hexagonal lanthana, Ge<sub>La</sub>-N<sub>O</sub> pair, charge +1, spin 1/2, on the O site with 4 La at a mean 2.39 Å, about C1 symmetry, nucleus: La with 6 O at 2.33 to 2.64 Å and 1 N at 3.26 Å, 3.26 Å from the atom with the most spin | DD-PBE0 on HSE06 geometries (remark: this charge is never the stable one; the isotropic part lacks core polarization) | ¹³⁹La isotropic hyperfine coupling constant -5.71 MHz | b(¹³⁹La) (A∥ = a<sub>iso</sub> + 2b) 0.88 MHz